First-principles data

According to PBEsol on r2SCAN+rVV10 geometries, a freestanding (011)-oriented ZrO2 thin film 8 cation layers thick, cut from the ferroelectric orthorhombic Pca2_1 phase (1×2 slab, polar c axis, OH⁻ and H⁺ adsorbed on the positive and negative faces respectively, 3 of each per 76 Å² cell) (remark: not checked against measurements; it may have no barrier to the lower form; sensitive to the arrangement of H; only metastable) has a vacuum level at the polarization's positive face minus that at its negative face of -0.07 eV.
At the r2SCAN on r2SCAN+rVV10 geometries level, a free-standing (111) film of 5 cation layers cut from polar orthorhombic (Pca21) Hf0.5Zr0.5O2 (polar axis c, Hf and Zr in alternate planes, with 1 HCl taken up on each face per 45 Å² cell) (remark: not checked against measurements; sensitive to the arrangement of H) shows a vacuum level at the polarization's positive face minus that at its negative face of -1.60 eV.
At the HSE06 on r2SCAN+rVV10 geometries level, a free-standing (101) film of 6 cation layers cut from polar orthorhombic (Pca21) HfO2 (polar axis c, with 1 × (OH⁻ added on the positive face and H⁺ added on the negative face) per 36 Å² cell) (remark: not checked against measurements; sensitive to the arrangement of H) shows a vacuum level at the polarization's positive face minus that at its negative face of 0.18 eV and a change in ionisation energy from the bare film (from the bulk band edge, mean of both faces) of -0.44 eV.